First-principles data

compound; space group; case; functional; result
V3Mo; Cmcm; (110) surface, 14.6 Å film; HSE06; vacuum work function 3.98 eV
Zr3VTe8; R-3m; -; LDA; total magnetic moment per atom 0.12 μB per atom
InGa₃B₄As₆Sb₂; P1, #1; -; r2SCAN+D3(BJ); computed band gap 0.00 eV
In2Ga2Al3Sb7; Imm2; neutral Ga-on-In antisite, 28-atom cell; HSE06; "computed widest gap in the density of states around EF 1.046 eV; computed HOMO-LUMO gap 1.046 eV"